Simulation summary

Within r2SCAN, against HSE06's band edges, interstitial H (H(i)) in Ac2Se5Zr (No. 62) is found to have a defect's donor level, below the conduction-band bottom of 0.76 eV, a defect's acceptor level, above the valence-band top of 0.96 eV and a defect's deepest level, from the nearer band edge of 0.76 eV.